Computed values

Crystal; Symmetry; Functional; Result
calcium indium niobium oxide Ca₂InNbO₆; P2₁/c; DFT-r2SCAN; "number of electrons in occupied 2p states per O atom 5.1; VBM-referenced center of mass of the occupied O 2p partial DOS -1.59 eV"
Mn₂Au₅ intermetallic; C2/m; DFT-r2SCAN; "number of electrons in occupied 3d states per Mn atom 5.5; centroid of the occupied Mn 3d PDOS (EF = 0) -3.54 eV; number of electrons in occupied 5d states per Au atom 9.7; centroid of the occupied Au 5d PDOS (EF = 0) -4.79 eV"
CsCaTiBr6; C2; r2SCAN+U+rVV10; "number of electrons in occupied 5p states per Cs atom 6.0; VBM-referenced center of mass of the occupied Cs 5p partial DOS -7.57 eV; number of electrons in occupied 3d states per Ti atom 2.4; VBM-referenced center of mass of the occupied Ti 3d partial DOS -2.10 eV; number of electrons in occupied 4p states per Br atom 5.6; VBM-referenced center of mass of the occupied Br 4p partial DOS -2.28 eV"
Tl2TiI4Cl2; C2/m; r2SCAN+rVV10; "number of electrons in occupied 6s states per Tl atom 2.0; VBM-referenced center of mass of the occupied Tl 6s partial DOS -4.08 eV; number of electrons in occupied 6p states per Tl atom 0.9; number of electrons in occupied 3d states per Ti atom 2.5; VBM-referenced center of mass of the occupied Ti 3d partial DOS -2.76 eV; number of electrons in occupied 5p states per I atom 5.2"